Computed values

Q: What does PBEsol give for BaK2S2 (barium potassium sulfide) in P-3m1 (uniaxial [11-20] strain of -0.5%)?
A: The ΔE vs. the undeformed cell is 0.123 meV/atom and the axial stress under uniaxial loading (tensile positive) is -0.174 GPa.

Task: estimate the PET-OMat-S (machine-learned potential) result for RuCoNi2Si8 in P4mm (-3% biaxial strain in the (100) plane).
Answer: ΔE vs. the undeformed cell 16.99 meV/atom and average in-plane stress (tensile positive) -6.907 GPa

Task: estimate the r2SCAN result for alpha-quartz SiO2 (-0.8% (0001) biaxial strain).
Answer: ΔE vs. the undeformed cell 0.740 meV/atom and average in-plane stress (tensile positive) -0.728 GPa

Q: What does MACE-MPA-0 (machine-learned potential) give for ScGaN2 (scandium gallium nitride) in R-3m (uniaxial [0001] strain of -1.5%)?
A: The ΔE vs. the undeformed cell is 2.662 meV/atom and the axial stress under uniaxial loading (tensile positive) is -5.407 GPa.

Task: estimate the MACE-MPA-0 (machine-learned potential) result for AlIn5As6 (aluminum indium arsenide) in Cm (uniaxial [010] strain of -3%).
Answer: ΔE vs. the undeformed cell 5.275 meV/atom and axial stress under uniaxial loading (tensile positive) -1.987 GPa

Q: What does CHGNet 0.3.0 (machine-learned potential) give for TiSiO4 in C2 (-1% (001) biaxial strain)?
A: The ΔE vs. the undeformed cell is 1.115 meV/atom and the average in-plane stress (tensile positive) is -0.760 GPa.

Q: What does MACE-MPA-0+D3(BJ) (machine-learned potential) give for W3MoSe8 in Imm2 (-1.6% biaxial strain in the (010) plane)?
A: The ΔE vs. the undeformed cell is 7.355 meV/atom and the average in-plane stress (tensile positive) is -3.637 GPa.

Task: estimate the r2SCAN result for NaBiS2 (sodium bismuth sulfide) in R-3m (uniaxial strain ∥ [11-20]: +3%, transverse dimensions constant).
Answer: ΔE vs. the undeformed cell 6.062 meV/atom and axial stress under uniaxial loading (tensile positive) 2.636 GPa

Q: What does LDA give for Bi2Sb2S3Te3 in R3m (+3% (001) biaxial strain)?
A: The ΔE vs. the undeformed cell is 13.36 meV/atom and the average in-plane stress (tensile positive) is 2.492 GPa.

Q: What does LDA give for PbSnSSe in P4/mmm (+2% uniaxial strain along [110], other dimensions held)?
A: The ΔE vs. the undeformed cell is 4.497 meV/atom and the axial stress under uniaxial loading (tensile positive) is 2.797 GPa.

Task: estimate the r2SCAN result for BaAgAs (barium silver arsenide) in P6_3/mmc (+3% (10-10) biaxial strain).
Answer: ΔE vs. the undeformed cell 14.18 meV/atom and average in-plane stress (tensile positive) 2.666 GPa

Q: What does PET-OMat-S (machine-learned potential) give for monoclinic ZrMo2O8 in C2/c (-3% (010) biaxial strain)?
A: The ΔE vs. the undeformed cell is 9.990 meV/atom and the average in-plane stress (tensile positive) is -3.493 GPa.

Q: What does PBE give for Zr2Nb3C2N3 in Cm (uniaxial strain ∥ [100]: +4.5%, transverse dimensions constant) (remark: doubtful: it includes the strain energy of another functional's geometry)?
A: The ΔE vs. the undeformed cell is 3.045 meV/atom.

Q: What does PBEsol+D3(BJ) give for LuGaO3 in P63/mmc (+1% biaxial strain in the (0001) plane, other dimensions held)?
A: The ΔE vs. the undeformed cell is 2.907 meV/atom and the average in-plane stress (tensile positive) is 3.857 GPa.

Q: What does MACE-MPA-0 (machine-learned potential) give for rhombohedral perovskite LaAlO3 (uniaxial strain ∥ [1-100]: +2.4%, transverse dimensions constant)?
A: The ΔE vs. the undeformed cell is 6.701 meV/atom and the axial stress under uniaxial loading (tensile positive) is 7.871 GPa.

Q: What does PET-OMat-S (machine-learned potential) give for Hf3Zr2C5 (hafnium zirconium carbide) in C2/m (uniaxial [001] strain of +0.8%)?
A: The ΔE vs. the undeformed cell is 0.948 meV/atom and the axial stress under uniaxial loading (tensile positive) is 2.969 GPa.